DFT results

monoclinic Ge1 O6 Si2 (C2) by GGA-PBEsol => enthalpy of mixing ΔH$_{mix}$ from the P3121 end members SiO$_2$ and GeO$_2$ 10.20 meV/atom